compound	symmetry	system	theory	remark	result
Ga1 N1	-	As incorporated on the N sublattice, μ$_{tot}$(q = +1) = 1 μB, μ$_{tot}$(q = 0) = 0 μB	DD-r²SCAN	such values missed their lab check	Franck–Condon shift d$_{FC}$ in charge state +1, from the geometry of charge state 0 0.41 eV; Huang–Rhys factor for lattice relaxation after the charge-state change 0 → +1, evaluated in charge state +1 9.2; effective phonon frequency ħΩ for charge state +1 in the +1/0 configuration coordinate diagram 34 meV; Franck–Condon shift d$_{FC}$ in charge state 0, from the geometry of charge state +1 0.50 eV; Huang–Rhys factor for lattice relaxation after the charge-state change +1 → 0, evaluated in charge state 0 10; effective phonon frequency ħΩ for charge state 0 in the +1/0 configuration coordinate diagram 40 meV
monoclinic HfO$_{2}$	-	Li incorporated on the Hf sublattice, total magnetic moment 0 μB for q = -1 and 1 μB for q = -2, metastable configuration at q = -2	r²SCAN	one charge is never the lowest (negative U); from an extrapolated curve; such values missed their lab check	Franck–Condon shift d$_{FC}$ in charge state -1, from the geometry of charge state -2 2.18 eV
beta-Si$_{3}$N$_{4}$	P6$_{3}$/m	Mg incorporated on the Si sublattice, μ$_{tot}$(q = 0) = 2 μB, μ$_{tot}$(q = -1) = 1 μB	r²SCAN	depends on the cell's size; such values missed their lab check	Franck–Condon shift d$_{FC}$ in charge state 0, from the geometry of charge state -1 0.25 eV; Huang–Rhys factor for lattice relaxation after the charge-state change -1 → 0, evaluated in charge state 0 2.3; effective phonon frequency ħΩ for charge state 0 in the 0/-1 configuration coordinate diagram 54 meV; Franck–Condon shift d$_{FC}$ in charge state -1, from the geometry of charge state 0 0.27 eV; Huang–Rhys factor for lattice relaxation after the charge-state change 0 → -1, evaluated in charge state -1 2.5; effective phonon frequency ħΩ for charge state -1 in the 0/-1 configuration coordinate diagram 67 meV
Si	-	Au interstitial, total magnetic moment 1 μB for q = 0 and 0 μB for q = -1, metastable configuration at q = -1	r²SCAN	one charge is never the lowest (negative U); one charge would lose its carrier to a band; such values missed their lab check	Franck–Condon shift d$_{FC}$ in charge state 0, from the geometry of charge state -1 0.01 eV; Huang–Rhys factor for lattice relaxation after the charge-state change -1 → 0, evaluated in charge state 0 0.20; effective phonon frequency ħΩ for charge state 0 in the 0/-1 configuration coordinate diagram 33 meV; Franck–Condon shift d$_{FC}$ in charge state -1, from the geometry of charge state 0 0.01 eV; Huang–Rhys factor for lattice relaxation after the charge-state change 0 → -1, evaluated in charge state -1 0.20; effective phonon frequency ħΩ for charge state -1 in the 0/-1 configuration coordinate diagram 33 meV
4H-SiC	P6$_{3}$mc	Mo incorporated on the Si sublattice, Si(k) site, total magnetization 2 μ_B (q = 0) and 3 μ_B (q = -1)	r²SCAN	the spin is unsure; one charge would lose its carrier to a band; such values missed their lab check	Franck–Condon shift d$_{FC}$ in charge state 0, from the geometry of charge state -1 0.27 eV; Huang–Rhys factor for lattice relaxation after the charge-state change -1 → 0, evaluated in charge state 0 3.8; effective phonon frequency ħΩ for charge state 0 in the 0/-1 configuration coordinate diagram 59 meV; Franck–Condon shift d$_{FC}$ in charge state -1, from the geometry of charge state 0 0.20 eV; Huang–Rhys factor for lattice relaxation after the charge-state change 0 → -1, evaluated in charge state -1 2.9; effective phonon frequency ħΩ for charge state -1 in the 0/-1 configuration coordinate diagram 50 meV
low quartz (SiO$_{2}$)	-	Cr incorporated on the Si sublattice, μ$_{tot}$(q = 0) = 2 μB, μ$_{tot}$(q = -1) = 3 μB	DD-r²SCAN	such values missed their lab check	Franck–Condon shift d$_{FC}$ in charge state 0, from the geometry of charge state -1 1.80 eV; Huang–Rhys factor for lattice relaxation after the charge-state change -1 → 0, evaluated in charge state 0 58; effective phonon frequency ħΩ for charge state 0 in the 0/-1 configuration coordinate diagram 26 meV; Franck–Condon shift d$_{FC}$ in charge state -1, from the geometry of charge state 0 1.82 eV; Huang–Rhys factor for lattice relaxation after the charge-state change 0 → -1, evaluated in charge state -1 55; effective phonon frequency ħΩ for charge state -1 in the 0/-1 configuration coordinate diagram 29 meV
corundum (Al$_{2}$O$_{3}$)	-	Fe incorporated on the Al sublattice, total magnetic moment 4 μB for q = +1 and 5 μB for q = 0, metastable configuration at q = +1	r²SCAN	such values missed their lab check	Franck–Condon shift d$_{FC}$ in charge state +1, from the geometry of charge state 0 0.98 eV; Huang–Rhys factor for lattice relaxation after the charge-state change 0 → +1, evaluated in charge state +1 14; effective phonon frequency ħΩ for charge state +1 in the +1/0 configuration coordinate diagram 57 meV; Franck–Condon shift d$_{FC}$ in charge state 0, from the geometry of charge state +1 1.24 eV; Huang–Rhys factor for lattice relaxation after the charge-state change +1 → 0, evaluated in charge state 0 18; effective phonon frequency ħΩ for charge state 0 in the +1/0 configuration coordinate diagram 61 meV
β-Ga2O3	C2/m	Ag on Ga's site, on the Ga site with 6 O neighbours at a mean 2.00 Å, net spin 0 μB at charge +2 and 1 μB at charge +1	HISS	a lower electronic state was found; such values missed their lab check	Franck–Condon shift d$_{FC}$ in charge state +2, from the geometry of charge state +1 1.12 eV; Huang–Rhys factor for lattice relaxation after the charge-state change +1 → +2, evaluated in charge state +2 22; effective phonon frequency ħΩ for charge state +2 in the +2/+1 configuration coordinate diagram 44 meV; Franck–Condon shift d$_{FC}$ in charge state +1, from the geometry of charge state +2 1.13 eV; Huang–Rhys factor for lattice relaxation after the charge-state change +2 → +1, evaluated in charge state +1 28; effective phonon frequency ħΩ for charge state +1 in the +2/+1 configuration coordinate diagram 34 meV